Sn2AsTe in R-3m, Se_Te defect, 1-in-7 replacement by PBEsol => substitution energy E_sub -0.22 eV
NiSe2V2O10 in P-1, Ni_i⁰ defect, 30 atoms/cell by r2SCAN => calculated maximum gap around the Fermi energy 0.321 eV, calculated HOMO-LUMO gap 0.321 eV